{"formula": "Ac2SiI2", "sg": "R-3m", "xc": "r2SCAN+rVV10", "distance to the next valence band [eV]": 0.00}
{"formula": "As1 P1 Se3", "sg": "#46", "xc": "r2SCAN+rVV10", "distance to the next valence band [eV]": 0.24}
{"formula": "C10H10F2N6O6", "sg": "#14", "xc": "r2SCAN+rVV10", "distance to the next valence band [eV]": 0.00}
{"formula": "Br4 Cs1 K1 Pd1", "sg": "#47", "xc": "r2SCAN+rVV10", "distance to the next valence band [eV]": 0.01}